First-principles data

| Compound | Symmetry | Functional | Remark | Result |
|---|---|---|---|---|
| Ba$_2$CrNbO$_6$ | Fm-3m | PET-OMat-S (machine-learned potential) | not the ground state | G$_{VRH}$ 94.22 GPa; VRH Young's modulus 233.8 GPa; C$_{11}$ 268.7 GPa; C$_{12}$ 90.76 GPa; C$_{44}$ 97.89 GPa; ν$_{VRH}$ 0.240 |
| Pt3ZrO | Pm-3m | MACE-MPA-0 (machine-learned potential) | - | G$_{VRH}$ 42.66 GPa; VRH Young's modulus 120.6 GPa; C$_{11}$ 317.6 GPa; C$_{12}$ 190.2 GPa; C$_{44}$ 32.44 GPa; ν$_{VRH}$ 0.414 |
| Cu$_3$Mg | Pm-3m | SevenNet-0 (machine-learned potential) | - | G$_{VRH}$ 30.18 GPa; VRH Young's modulus 81.93 GPa; C$_{11}$ 115.2 GPa; C$_{12}$ 85.97 GPa; C$_{44}$ 48.78 GPa; ν$_{VRH}$ 0.357 |
| Au4Ni | I4/mmm | MACE-MPA-0 (machine-learned potential) | - | G$_{VRH}$ 26.20 GPa; VRH Young's modulus 73.98 GPa; C$_{11}$ 178.5 GPa; C$_{12}$ 115.3 GPa; C$_{13}$ 131.0 GPa; C$_{33}$ 147.5 GPa |
| La6O6SeS2 | P-31m | MACE-MPA-0 (machine-learned potential) | - | G$_{VRH}$ 45.08 GPa; VRH Young's modulus 116.7 GPa; C$_{11}$ 142.1 GPa; C$_{12}$ 66.42 GPa; C$_{13}$ 67.56 GPa; C$_{33}$ 167.4 GPa |
| La3Ni2N3P2 | I4/mmm | MACE-MPA-0 (machine-learned potential) | - | G$_{VRH}$ 68.55 GPa; VRH Young's modulus 172.1 GPa; C$_{11}$ 196.9 GPa; C$_{12}$ 59.13 GPa; C$_{13}$ 77.59 GPa; C$_{33}$ 240.4 GPa |
| Y4N2STe2 | C2/m | PET-MAD-S 1.6 (machine-learned potential) | - | G$_{VRH}$ 35.16 GPa; VRH Young's modulus 88.63 GPa; ν$_{VRH}$ 0.260; longitudinal sound velocity v$_l$ (polycrystalline) 4.609 km s⁻¹; transverse acoustic velocity v$_T$ in polycrystalline form 2.623 km s⁻¹; Debye temperature from elastic constants 300.0 K |
| W2Cr3N5 | P-6m2 | PET-OMat-S (machine-learned potential) | - | G$_{VRH}$ 130.8 GPa; VRH Young's modulus 318.9 GPa; C$_{11}$ 424.4 GPa; C$_{12}$ 65.05 GPa; C$_{13}$ 38.13 GPa; C$_{33}$ 582.0 GPa |